AlLa₃O₆(110) (space group Cmc2₁, #36) by r2SCAN meta-GGA (remark: on (110), O next to La, H to La and O) => dissociation barrier of adsorbed H₂O with the functional used in this calculation 0.10 eV
Sc₂CaO₄(001) (space group Pnma, #62) by r2SCAN meta-GGA (remark: on (001), O next to Sc, H to O and Sc) => dissociation barrier of adsorbed H₂O with the functional used in this calculation 0.28 eV, transition-state energy for H₂O dissociation with the trial's functional -0.51 eV